We ran DFT-LDA on the InAlBP3(11-20) surface (P3m1) (7.4 Å film) and found that its CBM depth below vacuum is 4.59 eV.
We ran M06-2X on MgHfN2 (R-3m) and found that its computed electronic band gap is 4.99 eV.